With BLYP, we obtain for ZnSi in Pnma (on the lattice of MgSi) a DOS near E_F (about ±0.4 eV) of 0.293 states/eV per atom.
With HSE06 hybrid DFT, we obtain for rhombohedral Ti2CrMo3 in R-3m a DOS near E_F (about ±0.4 eV) of 0.432 states/eV per atom, a shear modulus (VRH average) of 78.52 GPa, a Young's modulus E in the Hill approximation of 210.3 GPa, a highest zone-center phonon frequency of the computed cell of 376.7 1/cm, an energy relative to the composition-weighted average of TiCr2 and TiMo2 in their Fd-3m forms of 13.11 meV per atom and a Poisson's ratio (Hill) of 0.339.
Calculations on monoclinic BaBi5 in C2/m with r2SCAN meta-GGA yield a DOS near E_F (about ±0.4 eV) of 0.504 states/eV per atom.
Calculations on Pd6Au2Mg3Cd in I4mm with r²SCAN+rVV10 yield a DOS near E_F (about ±0.4 eV) of 0.276 states/eV per atom.
With HSE06 hybrid DFT, we obtain for monoclinic Ge2MnTe4 in C2/m a DOS near E_F (about ±0.4 eV) of 0.303 states/eV per atom, a spin polarization near E_F of 5.02 % and a largest local spin magnetic moment μ_spin of 4.428 μ_B.
Calculations on orthorhombic Ti3TaNb2Mo3Al3 in Cmm2 with optB88-vdW yield a DOS near E_F (about ±0.4 eV) of 0.567 states/eV per atom.
Calculations on tetragonal BaSr3Ni4Si4 in I4mm (+2.25% biaxial strain in the (100) plane) with HSEsol yield a DOS near E_F (about ±0.4 eV) of 0.521 states/eV per atom and a ⟨σ_∥⟩ (tension positive) of 1.349 GPa.
Calculations on orthorhombic ScPt2Cd in Fmmm with DFT (PBEsol) (remark: doubtful: it relaxed to a cell whose proportions differ from the given one's by over 8%) yield a DOS near E_F (about ±0.4 eV) of 0.340 states/eV per atom and a highest zone-center phonon frequency of the computed cell of 275.1 1/cm.
With DFT (PBEsol), we obtain for tetragonal Ca4GeP in P4/mmm a DOS near E_F (about ±0.4 eV) of 0.392 states/eV per atom.
Calculations on orthorhombic Sc2HfZrTi4Sb4 in Amm2 with HSE06 hybrid DFT yield a DOS near E_F (about ±0.4 eV) of 0.572 states/eV per atom and a highest zone-center phonon frequency of the computed cell of 300.5 1/cm.
With rVV10, we obtain for W3HfSe4Te4 in Pmm2 a DOS near E_F (about ±0.4 eV) of 0.379 states/eV per atom, a shear modulus (VRH average) of 24.84 GPa, a Young's modulus E in the Hill approximation of 62.26 GPa and a Poisson's ratio (Hill) of 0.253.
With HSE12, we obtain for monoclinic MnReIr10 in C2/m a DOS near E_F (about ±0.4 eV) of 0.524 states/eV per atom, a spin polarization near E_F of 16.77 % and a largest local spin magnetic moment μ_spin of 4.217 μ_B.
With r²SCAN+rVV10, we obtain for orthorhombic V2Ni3Pd in Pmm2 a DOS near E_F (about ±0.4 eV) of 0.819 states/eV per atom.
With DFT (PBEsol), we obtain for Cd2MnO3 in P63mc (remark: not the ground state) a DOS near E_F (about ±0.4 eV) of 0.149 states/eV per atom, a spin polarization near E_F of 65.67 %, a shear modulus (VRH average) of 17.38 GPa, a Young's modulus E in the Hill approximation of 49.47 GPa, a stiffness matrix element C11 of 130.0 GPa and a stiffness matrix element C12 of 96.80 GPa.
Calculations on orthorhombic LuTi2Al2Ga2 in Imm2 with DFT-LDA yield a DOS near E_F (about ±0.4 eV) of 0.867 states/eV per atom.
With DFT (PBEsol), we obtain for orthorhombic Fe4AsP in Imma (remark: not the ground state; doubtful: it relaxed to a cell whose proportions differ from the given one's by over 8%) a DOS near E_F (about ±0.4 eV) of 1.017 states/eV per atom, a spin polarization near E_F of -46.59 %, a shear modulus (VRH average) of 58.72 GPa, a Young's modulus E in the Hill approximation of 159.8 GPa, a largest local spin magnetic moment μ_spin of 1.847 μ_B and a Poisson's ratio (Hill) of 0.360.